First-principles data

Formula & Space group & Method & Result \\
\hline
Cs3Nd2ScTe6 & C2/m & r2SCAN+rVV10 & conduction-band effective mass at 2° from the a axis 0.47 m0; electron mass parallel to the b-axis 0.48 m0; electron effective mass at 2° from the normal to the ab plane 0.74 m0 \\
Y4InGa3 & Pmm2 & r2SCAN & Drude plasma frequency 2.94 eV; RMS Fermi velocity 3.89 ×10⁵ m/s; ρ_0 × λ 23.6 ×10⁻¹⁶ Ω m²; plasma frequency along the direction where it is lowest 2.23 eV; highest plasma frequency ω_p in any direction 3.45 eV; best-axis ρλ 16.8 ×10⁻¹⁶ Ω m² \\
MgMn6O12 & Cc, #9 & r2SCAN+U & dE_g/dP -48.7 meV/GPa; calculated ∂E_g/∂(ln V) 5.38 eV; volume dependence of the magnetic moment, ∂ln m/∂ln V 0.26; bulk modulus of elasticity 110 GPa \\
ordered MnCo2Ge0.25Si0.75 & R-3m, #166 & r2SCAN & saturation magnetisation μ_0M_s 1.32 T; spin polarization of the density of states at the Fermi level 100 % \\
β-Mn-type Co2Mo3N & - & r2SCAN & closest Mo–N contact distance 2.08 Å; Co–Co nearest-neighbor distance 2.45 Å \\
TiRhZnIn & F-43m & r2SCAN & ε_2^inter(0.5 eV) 0.07; ε_2^inter(0.75 eV) 0.02; ε_2^inter(1 eV) 9.1; ε_2^inter(1.25 eV) 74; ε_2^inter(1.5 eV) 41; ε_2^inter(2 eV) 21 \\
Al2AmO8Si2 & P-3c1, #165 & r2SCAN & DOS effective mass m_d* of the conduction band 0.28 m0; CB effective density of states at 300 K 3.7e+18 cm⁻³; energy offset of the next same-spin conduction band 0.56 eV; separation between the spin-up and spin-down conduction band minima 0.26 eV; hole DOS effective mass 33 m0; 300 K effective density of valence-band states N_V 4.7e+21 cm⁻³ \\
Bi2F7Fr & Cmmm, #65 & r2SCAN shifted to the HSE06 gap & direct absorption edge (α = 1 μm⁻¹) 4.90 eV; calculated offset of the absorption onset above the band gap 0.01 eV; direct absorption edge (α = 10 μm⁻¹) 5.01 eV; α_dir(589 nm) 0.00 per μm; ideal solar cell efficiency for a 0.5 μm thick absorber with direct absorption only 0.0 % \\
O4Sc2Sr & Fd-3m, #227 & r2SCAN & splitting of the top two valence bands 0.00 eV \\
MnNbRuZn & F-43m, #216 & r2SCAN & density of states at the Fermi level 0.59 per eV per atom \\
Ba2BiLaO6 & C2/m, #12 & r2SCAN & 6s-projected electron count per Bi site in the occupied bands 1.0; normalized first moment of the occupied Bi 6s projected density of states about the VBM -7.78 eV; 6p-projected electron count per Bi site in the occupied bands 1.1; normalized first moment of the occupied Bi 6p projected density of states about the VBM -3.22 eV; 2p-projected electron count per O site in the occupied bands 5.0; normalized first moment of the occupied O 2p projected density of states about the VBM -1.19 eV \\
PdSe2 & R-3m & r2SCAN+rVV10 & width of the hyperbolic frequency range 0.00 eV; avg. Im ε_inter for λ from 800 to 2500 nm 18 \\
CoPd12Pt3 & P4/mmm, #123 & r2SCAN & calculated band gap E_g 0.00 eV \\
MnFe3Al4 & P4/mmm & r2SCAN & density of states at the Fermi level 0.40 per eV per atom \\
Ca2LiN4Np & I4/mmm, #139 & r2SCAN & energy above hull (E_hull) 63 meV atom⁻¹; cohesive energy E_c 4.86 eV per atom; crystal density 5.84 g/cm3; formation energy with SOC -1.228 eV per atom \\
HfPt9Zn2 & P4/mmm & r2SCAN & Fermi-level DOS projected onto Hf 5d orbitals (per eV per Hf atom) 0.27; Fermi-level DOS projected onto Pt 5d orbitals (per eV per Pt atom) 0.76; Fermi-level DOS projected onto Zn 3d orbitals (per eV per Zn atom) 0.013 \\